Simulation summary

## Ca4 P5 Pd5 in Cmcm
r2SCAN meta-GGA results
intraband plasma frequency: 3.08 eV
rms band velocity at the Fermi level: 4.54 ×10⁵ m/s
electrical resistivity times electron MFP: 25.5 ×10⁻¹⁶ Ω m²
smallest principal plasma frequency: 2.27 eV
largest intraband plasma frequency: 3.95 eV
ρ_0λ along the best axis: 15.3 ×10⁻¹⁶ Ω m²